Simulation summary

Calculations on boron incorporated on the germanium sublattice in zinc-blende Si₀.₅Ge₀.₅ (ordered alloy phase, net charge -1) with r2SCAN (remark: such values missed their lab check; one k-point can split like atoms by about 0.3 eV; the frozen core may make Si's shifts 10 to 20% too large) yield a ΔEB(Si 2p) relative to the perfect crystal (initial state, mean of 4 atoms 2.1 Å from the defect centre) of -0.29 eV and a ΔEB(Si 2p) relative to the perfect crystal (initial state, mean of 4 atoms 4.6 Å from the defect centre) of -0.28 eV.
With r2SCAN, we obtain for a silicon vacancy neighboring tin incorporated on the silicon sublattice in α-quartz SiO₂ in P3₂21 (q = 0) (remark: such values missed their lab check) a Si 2p binding energy shift relative to defect-free bulk in the initial-state approximation (single atom 3.6 Å from the defect centre) of 0.53 eV, a Si 2p binding energy shift relative to defect-free bulk in the initial-state approximation (single atom 3.9 Å from the defect centre) of -0.39 eV, an O 1s binding energy shift relative to defect-free bulk in the initial-state approximation (single atom 3.9 Å from the defect centre) of 0.33 eV, a Si 2p binding energy shift relative to defect-free bulk in the initial-state approximation (single atom 4.5 Å from the defect centre) of -0.45 eV and an O 1s binding energy shift relative to defect-free bulk in the initial-state approximation (single atom 4.5 Å from the defect centre) of 0.39 eV.
Calculations on interstitial O next to interstitial O in 4H-SiC in P63mc (4H polytype, charge 0, on the C site with 4 Si at 1.88 to 1.90 Å) with r2SCAN (remark: such values missed their lab check) yield a ΔEB(Si 2p) relative to the perfect crystal (initial state, mean of 2 atoms 3.0 Å from the defect centre) of 0.10 eV, a ΔEB(C 1s) relative to the perfect crystal (initial state, mean of 2 atoms 3.0 Å from the defect centre) of -0.23 eV, a ΔEB(C 1s) relative to the perfect crystal (initial state, mean of 2 atoms 3.1 Å from the defect centre) of 0.34 eV, a ΔEB(C 1s) relative to the perfect crystal (initial state, mean of 2 atoms 3.5 Å from the defect centre) of 0.01 eV and a C 1s binding energy shift relative to defect-free bulk in the initial-state approximation (single atom 3.8 Å from the defect centre) of 0.51 eV.
Calculations on Au on Si's site next to C on Si's site in diamond cubic Si in Fd-3m (charge +1) with r2SCAN (remark: such values missed their lab check; one k-point can split like atoms by about 0.3 eV; the frozen core may make Si's shifts 10 to 20% too large) yield an initial-state Si 2p core-level binding-energy shift relative to the perfect crystal (single atom 2.5 Å from the defect center, lower value of the 2 inequivalent sites at that distance) of 0.56 eV, an initial-state ΔEB(Si 2p) w.r.t. perfect crystal (avg. of 2 atoms at r = 2.5 Å from defect center, higher-valued of 2 site types at this r) of 0.66 eV, an initial-state Si 2p core-level binding-energy shift relative to the perfect crystal (single atom 3.2 Å from the defect center, lower value of the 2 inequivalent sites at that distance) of 0.74 eV, an initial-state ΔEB(Si 2p) w.r.t. perfect crystal (avg. of 2 atoms at r = 3.2 Å from defect center, higher-valued of 2 site types at this r) of 0.84 eV, a ΔEB(Si 2p) relative to the perfect crystal (initial state, mean of 5 atoms 3.8 Å from the defect centre) of 0.22 eV and a ΔEB(Si 2p) relative to the perfect crystal (initial state, mean of 2 atoms 4.1 Å from the defect centre) of 0.35 eV.
With r2SCAN, we obtain for an oxygen vacancy neighboring aluminum incorporated on the silicon sublattice in sinoite (Si₂N₂O) (q = +1) (remark: such values missed their lab check; the frozen core may make Si's shifts 10 to 20% too large) a Si 2p binding energy shift relative to defect-free bulk in the initial-state approximation (single atom 3.0 Å from the defect centre) of 0.40 eV, a Si 2p binding energy shift relative to defect-free bulk in the initial-state approximation (single atom 3.1 Å from the defect centre) of 1.47 eV, an initial-state Si 2p core-level binding-energy shift relative to the perfect crystal (single atom 3.2 Å from the defect center, lower value of the 2 inequivalent sites at that distance) of 0.30 eV, an initial-state ΔEB(Si 2p) w.r.t. perfect crystal (one atom at r = 3.2 Å from defect center, higher-valued of 2 site types at this r) of 0.38 eV, a ΔEB(Si 2p) relative to the perfect crystal (initial state, mean of 2 atoms 3.3 Å from the defect centre) of 0.30 eV and a Si 2p binding energy shift relative to defect-free bulk in the initial-state approximation (single atom 3.5 Å from the defect centre) of 0.33 eV.
Calculations on interstitial C in beta-Si3N4 in P63/m (charge -2, on the N site with 3 Si at 1.73 to 1.74 Å) with r2SCAN (remark: such values missed their lab check; the frozen core may make Si's shifts 10 to 20% too large) yield a Si 2p binding energy shift relative to defect-free bulk in the initial-state approximation (single atom 1.8 Å from the defect centre) of -1.43 eV, a Si 2p binding energy shift relative to defect-free bulk in the initial-state approximation (single atom 2.1 Å from the defect centre) of -1.37 eV, a ΔEB(Si 2p) relative to the perfect crystal (initial state, mean of 2 atoms 2.2 Å from the defect centre) of -1.54 eV, a Si 2p binding energy shift relative to defect-free bulk in the initial-state approximation (single atom 2.5 Å from the defect centre) of -1.30 eV and a Si 2p binding energy shift relative to defect-free bulk in the initial-state approximation (single atom 3.0 Å from the defect centre) of -1.14 eV.
With r2SCAN, we obtain for N on O's site next to a vacancy of O in HfSiO4 in I41/amd (charge +1) (remark: such values missed their lab check) a Si 2p binding energy shift relative to defect-free bulk in the initial-state approximation (single atom 1.7 Å from the defect centre) of -0.01 eV, a mean O 1s BE shift vs. defect-free bulk in the initial-state approximation (2 atoms 2.5 Å from the defect centre, lower-valued of 2 groups at this distance) of -0.04 eV, an initial-state ΔEB(O 1s) w.r.t. perfect crystal (avg. of 2 atoms at r = 2.5 Å from defect center, higher-valued of 2 site types at this r) of 0.18 eV, an O 1s binding energy shift relative to defect-free bulk in the initial-state approximation (single atom 2.9 Å from the defect centre) of 0.53 eV, an O 1s binding energy shift relative to defect-free bulk in the initial-state approximation (single atom 3.2 Å from the defect centre) of 0.39 eV and an O 1s binding energy shift relative to defect-free bulk in the initial-state approximation (single atom 3.5 Å from the defect centre) of 1.05 eV.
With r2SCAN, we obtain for a vacancy of O in ZrSiO4 in I41/amd (charge 0) (remark: such values missed their lab check; the frozen core may make Si's shifts 10 to 20% too large) a Si 2p binding energy shift relative to defect-free bulk in the initial-state approximation (single atom 1.4 Å from the defect centre) of -0.47 eV, a Si 2p binding energy shift relative to defect-free bulk in the initial-state approximation (single atom 3.3 Å from the defect centre) of 0.04 eV and a Si 2p binding energy shift relative to defect-free bulk in the initial-state approximation (single atom 4.0 Å from the defect centre) of 0.16 eV.